First-principles data

Formula	Symmetry	Method	Heat of formation [eV/atom]
Fe6Co5Ir	Immm	r2SCAN meta-GGA	-0.21